Simulation summary

We ran mTASK on LiAgAl2Se4 in I-42m (+3.6% shear, axes [110] and [001]) and found that its calculated bandgap is 3.6 eV.

When Pb2CdSn2S5 in R-3m (biaxial ε_∥ = -1.5%, (0001) plane) is calculated with WC, the strain energy is 3.117 meV per atom and the half-trace of the in-plane stress tensor (compression negative) is -1.398 GPa.

We ran PBEsol on SrPbAlTaO6 in F-43m (remark: doubtful: the cell and its end members may not have kept one structure) and found that its excess enthalpy over a mechanical mixture of Fm-3m Sr2AlTaO6 and Fm-3m Pb2AlTaO6 is -0.741 meV per atom.

We ran PBEsol on TlNbO4 in P2/c and found that its lowest zone-center optical phonon frequency (negative if imaginary) is 81.78 cm-1, its relative permittivity ε_r (electronic contribution, averaged over directions) is 6.573 and its directionally averaged long-wavelength refractive index is 2.564.

When AlP in P42/mnm is calculated with HSE06, the lattice constant a is 6.646 Å, the c-axis lattice parameter is 3.894 Å, the ρ is 2.238 g/cc and the avg. NN distance r_NN is 2.355 Å. In the lab, AlP (zincblende, F-43m) shows a density of 2.42 g/cm³ (298 K).

When GeSi3 in P-4m2 (biaxial ε_∥ = +1.5%, (001) plane) is calculated with GFN1-xTB (tight binding), the strain energy is 3.809 meV per atom and the half-trace of the in-plane stress tensor (compression negative) is 1.772 GPa.

We ran PBEsol+SOC on Mo2Fe in P-3m1 (at 2.5 GPa) and found that its magnetic moment is 0.7 Bohr magnetons per atom.

When L10 CoFe is calculated with r2SCAN+rVV10, the density of electronic states g(E) within roughly 0.4 eV on either side of the Fermi level is 0.997 states/eV per atom, the spin polarization near the Fermi level is -21.22 % and the highest spin magnetic moment among all atomic sites is 2.996 Bohr magnetons. When CoFe (Pm-3m) is measured, the ordered moment is 2.9 μB (for Fe, ordered alloy, neutron diffraction and magnetometer).

We ran r2SCAN on Zr4N3 in R-3m (on the lattice of Ti4N3) and found that its calculated bandgap is 0.0 eV.

When SrCa2P2 in P-3m1 is calculated with PBEsol, the calculated bandgap is 1.5 eV.

When HfSnTe4 in I-4 is calculated with HSE06, the calculated minimum direct energy gap is 1.173 eV.

We ran PBEsol on FeCuC5N6O in I4mm (biaxial ε_∥ = +1.2%, (001) plane) (remark: without LO-TO splitting) and found that its maximum zone-center phonon frequency (no LO-TO splitting) is 2209 cm-1.

When AgCuCdSiSe4 in I-4 is calculated with WC, the calculated bandgap is 0.3 eV.

We ran r2SCAN on BeZn3Te4 in I-42m and found that its relative permittivity ε_r (electronic contribution, averaged over directions) is 7.603, its directionally averaged long-wavelength refractive index is 2.757 and its birefringence Δn (n_e − n_o) is -0.010.

When La2SH4 in R-3m is calculated with LDA, the harmonic average of the effective mass of holes over crystal directions is 0.298 mₑ, the G_Hill is 47.13 GPa, the Hill Young's modulus E_H is 119.0 GPa, the C11 is 172.0 GPa and the C12 is 54.17 GPa.

We ran PBEsol on Ga2AlP2Sb in I-4m2 and found that its lowest zone-center optical phonon frequency (negative if imaginary) is 65.39 cm-1, its Tr(κ_L)/3 at room temperature is 18.44 W m⁻¹ K⁻¹, its 300 K lattice thermal conductivity (LTC) transverse to the c axis is 21.18 W m⁻¹ K⁻¹ and its average lattice thermal conductivity of the isotopically pure crystal at room temperature is 18.75 W m⁻¹ K⁻¹.